We ran GGA-PBEsol on orthorhombic Co$_{7}$CuAg$_{2}$ in Amm2, orthorhombic and found that its density of electronic states g(E) within roughly 0.4 eV on either side of the Fermi level is 0.955 states/eV per atom, its spin polarisation of the electronic states near the Fermi level is -60.57 %, its maximum local spin moment is 1.641 Bohr magnetons and its energy of mixing ΔE$_{mix}$ (reference states: Co$_{7}$Ag$_{3}$ and Co$_{7}$Cu$_{3}$, both in space group Amm2) is -13.84 meV per atom.